First-principles data

YNbSe4 in I4_1/a by AK13 -> theoretical Eg 0.85 eV
Co3AsO8 in R-3m, under 10 GPa pressure by r2SCAN -> theoretical Eg 0.00 eV
Bi2Se3 in C2/m by HSE06+D3 -> theoretical Eg 1.01 eV; vs expt.: Bi2Se3 (tetradymite type, R-3m): band gap = 0.28 eV
Ag3AuZn in C2/c by HSE06 -> theoretical Eg 0.00 eV